Boltzmann equation in the hybrid HSE06 run on MgTiSb2O8 (space group Immm), temperature: 300, grain: 20 finished: average κ_L at 300 K (HSE06, BTE) = 21.68 W/m-K, LTC in the most thermally resistive direction at 300 K from the phonon Boltzmann equation at the HSE06 level = 14.81 W/m-K, ratio of maximum to minimum directional lattice thermal conductivity at 300 K from the Boltzmann transport equation with HSE06 = 1.80, phonon ⟨Γ/ω⟩ at 300 K (HSE06, BTE) = 1.21 %, relative weight of the Wigner coherence term in κ_lat at 300 K (BTE with the HSE06 hybrid functional) = 2.21 %, HSE06 mean lattice thermal conductivity κ_lat at 300 K including boundary scattering in 20 nm grains = 6.5 W/m-K
Boltzmann equation in the hybrid HSE06 run on Zn2HfTiN4 (space group Pc), temperature: 300 finished: average κ_L at 300 K (HSE06, BTE) = 19.86 W/m-K, smallest principal value of the lattice thermal conductivity tensor at 300 K (HSE06) = 19.2 W/m-K, ratio of maximum to minimum directional lattice thermal conductivity at 300 K from the Boltzmann transport equation with HSE06 = 1.08, phonon ⟨Γ/ω⟩ at 300 K (HSE06, BTE) = 1.25 %, relative weight of the Wigner coherence term in κ_lat at 300 K (BTE with the HSE06 hybrid functional) = 0.84 %
Boltzmann equation in the hybrid HSE06 run on CaMg5Bi4 (space group P-3m1), temperature: 300 finished: average κ_L at 300 K (HSE06, BTE) = 1.23 W/m-K, LTC in the most thermally resistive direction at 300 K from the phonon Boltzmann equation at the HSE06 level = 1.21 W/m-K, ratio of maximum to minimum directional lattice thermal conductivity at 300 K from the Boltzmann transport equation with HSE06 = 1.05, phonon ⟨Γ/ω⟩ at 300 K (HSE06, BTE) = 6.08 %, relative weight of the Wigner coherence term in κ_lat at 300 K (BTE with the HSE06 hybrid functional) = 10.70 %
Boltzmann equation in the hybrid HSE06 run on calcite-type GaBO3 (space group R-3c), temperature: 300 finished: average κ_L at 300 K (HSE06, BTE) = 15.64 W/m-K, LTC in the most thermally resistive direction at 300 K from the phonon Boltzmann equation at the HSE06 level = 15.52 W/m-K, ratio of maximum to minimum directional lattice thermal conductivity at 300 K from the Boltzmann transport equation with HSE06 = 1.02, phonon ⟨Γ/ω⟩ at 300 K (HSE06, BTE) = 1.16 %, relative weight of the Wigner coherence term in κ_lat at 300 K (BTE with the HSE06 hybrid functional) = 2.57 %
Boltzmann equation in the hybrid HSE06 run on GaAl2As3 (space group P3m1), temperature: 300 finished: average κ_L at 300 K (HSE06, BTE) = 46.04 W/m-K, LTC in the most thermally resistive direction at 300 K from the phonon Boltzmann equation at the HSE06 level = 37.71 W/m-K, ratio of maximum to minimum directional lattice thermal conductivity at 300 K from the Boltzmann transport equation with HSE06 = 1.33, phonon ⟨Γ/ω⟩ at 300 K (HSE06, BTE) = 0.30 %, relative weight of the Wigner coherence term in κ_lat at 300 K (BTE with the HSE06 hybrid functional) = 0.30 %
Boltzmann equation in the hybrid HSE06 run on ThZnSbN (space group P4/nmm), temperature: 300 (remark: k-mesh untested) finished: average κ_L at 300 K (HSE06, BTE) = 4.61 W/m-K, LTC in the most thermally resistive direction at 300 K from the phonon Boltzmann equation at the HSE06 level = 1.56 W/m-K, ratio of maximum to minimum directional lattice thermal conductivity at 300 K from the Boltzmann transport equation with HSE06 = 3.94
Boltzmann equation in the hybrid HSE06 run on kyanite-type Al2GeO5 (space group P-1), temperature: 300 finished: average κ_L at 300 K (HSE06, BTE) = 20.67 W/m-K, LTC in the most thermally resistive direction at 300 K from the phonon Boltzmann equation at the HSE06 level = 18.31 W/m-K, ratio of maximum to minimum directional lattice thermal conductivity at 300 K from the Boltzmann transport equation with HSE06 = 1.27, phonon ⟨Γ/ω⟩ at 300 K (HSE06, BTE) = 0.84 %, relative weight of the Wigner coherence term in κ_lat at 300 K (BTE with the HSE06 hybrid functional) = 3.15 %
Boltzmann equation in the hybrid HSE06 run on Be4MoO7 (space group P63mc), temperature: 300 finished: average κ_L at 300 K (HSE06, BTE) = 27.04 W/m-K, LTC in the most thermally resistive direction at 300 K from the phonon Boltzmann equation at the HSE06 level = 25.97 W/m-K, ratio of maximum to minimum directional lattice thermal conductivity at 300 K from the Boltzmann transport equation with HSE06 = 1.12, phonon ⟨Γ/ω⟩ at 300 K (HSE06, BTE) = 0.77 %, relative weight of the Wigner coherence term in κ_lat at 300 K (BTE with the HSE06 hybrid functional) = 1.91 %
Boltzmann equation in the hybrid HSE06 run on Ge9O3N10 (space group P63/m), temperature: 300 finished: average κ_L at 300 K (HSE06, BTE) = 26.32 W/m-K, LTC in the most thermally resistive direction at 300 K from the phonon Boltzmann equation at the HSE06 level = 9.79 W/m-K, ratio of maximum to minimum directional lattice thermal conductivity at 300 K from the Boltzmann transport equation with HSE06 = 6.07, phonon ⟨Γ/ω⟩ at 300 K (HSE06, BTE) = 0.35 %, relative weight of the Wigner coherence term in κ_lat at 300 K (BTE with the HSE06 hybrid functional) = 2.21 %
Boltzmann equation in the hybrid HSE06 run on LiAlSi7As2 (space group P3m1), temperature: 300 finished: average κ_L at 300 K (HSE06, BTE) = 28.31 W/m-K, smallest principal value of the lattice thermal conductivity tensor at 300 K (HSE06) = 4.30 W/m-K, lattice thermal conductivity anisotropy κ_max/κ_min at 300 K (HSE06) = 9.4, mean relative phonon linewidth at 300 K (HSE06) = 0.5 %, relative weight of the Wigner coherence term in κ_lat at 300 K (BTE with the HSE06 hybrid functional) = 0.47 %
Boltzmann equation in the hybrid HSE06 run on NiMn(BO3)2 (space group R-3), temperature: 300 (remark: without scattering by spins) finished: average κ_L at 300 K (HSE06, BTE) = 22.05 W/m-K, LTC in the most thermally resistive direction at 300 K from the phonon Boltzmann equation at the HSE06 level = 17.26 W/m-K, ratio of maximum to minimum directional lattice thermal conductivity at 300 K from the Boltzmann transport equation with HSE06 = 1.42
Boltzmann equation in the hybrid HSE06 run on beta-HfB2O5, temperature: 300 finished: average κ_L at 300 K (HSE06, BTE) = 12.90 W/m-K, smallest principal value of the lattice thermal conductivity tensor at 300 K (HSE06) = 11.5 W/m-K, ratio of maximum to minimum directional lattice thermal conductivity at 300 K from the Boltzmann transport equation with HSE06 = 1.34, phonon ⟨Γ/ω⟩ at 300 K (HSE06, BTE) = 0.86 %, relative weight of the Wigner coherence term in κ_lat at 300 K (BTE with the HSE06 hybrid functional) = 3.62 %
Boltzmann equation in the hybrid HSE06 run on Pt2SnO6 (space group C2/m), temperature: 300 finished: average κ_L at 300 K (HSE06, BTE) = 59.19 W/m-K, smallest principal value of the lattice thermal conductivity tensor at 300 K (HSE06) = 21.19 W/m-K, lattice thermal conductivity anisotropy κ_max/κ_min at 300 K (HSE06) = 5.3, mean relative phonon linewidth at 300 K (HSE06) = 0.4 %, relative weight of the Wigner coherence term in κ_lat at 300 K (BTE with the HSE06 hybrid functional) = 0.31 %
Boltzmann equation in the hybrid HSE06 run on 2H delafossite CuAlO2, temperature: 300 finished: average κ_L at 300 K (HSE06, BTE) = 61.39 W/m-K, LTC in the most thermally resistive direction at 300 K from the phonon Boltzmann equation at the HSE06 level = 51.57 W/m-K, ratio of maximum to minimum directional lattice thermal conductivity at 300 K from the Boltzmann transport equation with HSE06 = 1.57, phonon ⟨Γ/ω⟩ at 300 K (HSE06, BTE) = 0.84 %, relative weight of the Wigner coherence term in κ_lat at 300 K (BTE with the HSE06 hybrid functional) = 0.38 % [experiment: CuAlO2 (delafossite, R-3m): thermal conductivity 3.5 W/(m K) (298 K, bulk material)]
Boltzmann equation in the hybrid HSE06 run on wurtzite ZnO, temperature: 300 finished: average κ_L at 300 K (HSE06, BTE) = 56.70 W/m-K, LTC in the most thermally resistive direction at 300 K from the phonon Boltzmann equation at the HSE06 level = 55.77 W/m-K, ratio of maximum to minimum directional lattice thermal conductivity at 300 K from the Boltzmann transport equation with HSE06 = 1.05, phonon ⟨Γ/ω⟩ at 300 K (HSE06, BTE) = 0.90 %, relative weight of the Wigner coherence term in κ_lat at 300 K (BTE with the HSE06 hybrid functional) = 0.16 % [experiment: thermal conductivity 54 W/(m K) (wurtzite, 300 K)]
Boltzmann equation in the hybrid HSE06 run on Si2ON2 (space group Aea2), temperature: 300 finished: average κ_L at 300 K (HSE06, BTE) = 72.70 W/m-K, smallest principal value of the lattice thermal conductivity tensor at 300 K (HSE06) = 61.2 W/m-K, ratio of maximum to minimum directional lattice thermal conductivity at 300 K from the Boltzmann transport equation with HSE06 = 1.34, phonon ⟨Γ/ω⟩ at 300 K (HSE06, BTE) = 0.39 %, relative weight of the Wigner coherence term in κ_lat at 300 K (BTE with the HSE06 hybrid functional) = 0.45 %